| Crystal | Space group | System | Functional | Electron work function [eV] |
|---|---|---|---|---|
| Sc5Ir4Pd | P4/mmm | (110) surface, 6.7 Å film | DFT (PBEsol) | 4.19 |